monoclinic GeS₂SnTe₂ in C2 by PET-MAD-S 1.6+D3(BJ) (machine-learned potential) → volume 30.4 Å³ per atom
NaBa2RuO6 in Fm-3m by HSE06 hybrid DFT (remark: doubtful: the run may have ended in a false, metastable or unconverged electronic or spin state) → density of states within about 0.2 eV of the Fermi level 0.341 states/eV per atom, spin polarisation near the Fermi level 100 %